Calculated properties

According to HSE, aluminum at an interstitial site in sinoite (N2OSi2) has a closest aluminum–oxygen distance, charge state +3 of 2.03 angstrom, a closest aluminum–oxygen distance, charge state +2 of 2.01 angstrom, a closest aluminum–oxygen distance, charge state +1 of 2.17 angstrom, a closest aluminum–oxygen distance, charge state -2 of 1.73 angstrom and a closest aluminum–oxygen distance, charge state -3 of 1.74 angstrom.